Calculated properties

Q: What does r²SCAN+rVV10 give for dichlorobis(cyclopentadienyl)hafnium adsorbed on clean TiN(100) surface (1.16 nm² cell)?
A: The closest Cl···Ti contact, Cl of the molecule to Ti of the surface is 2.62 Å, the Δd_max(Hf–Cl)/d0 upon adsorption is 5 % and the sum of the Bader net atomic charges over the adsorbed molecule is -0.55 e.